Simulation summary

Q: What does r2SCAN meta-GGA give for C incorporated on the N sublattice (next to 3 Mg and 3 Ta) in rhombohedral Mg$_4$MnN$_8$Ta$_3$ in R-3m (sublattice concentration 1/16)?
A: The electronic density of states near the Fermi level (within about 0.4 eV) is 0.222 states/eV per atom, the spin polarization around the Fermi energy is 34.39 %, the total spin magnetic moment of the cell is 8.769 μB and the largest on-site spin moment is 3.998 μB.

Q: What does r2SCAN+SOC give for a neutral Ga self-interstitial in tetragonal AgGa$_3$Ge$_4$Sr$_2$ in P-4m2 (30-site supercell)?
A: The electronic density of states near the Fermi level (within about 0.4 eV) is 0.266 states/eV per atom.